Simulation summary

Rb2KCu3Bi2 (space group R-3m, no. 166), constrained to the Rb2KCu3Sb2 lattice by HSE12 => calculated band gap 1.89 eV
Lu2ScAlO6 (space group C2/m, no. 12), under uniaxial strain of -1.5% in the [010] direction by N12 => calculated band gap 3.92 eV
Zr5Tl (space group Cmmm), +2.4% biaxial strain in the (010) plane by OFR2 => calculated band gap 0.00 eV
Ti5Ta (space group P-62m) by PBEsol+SOC => calculated band gap 0.00 eV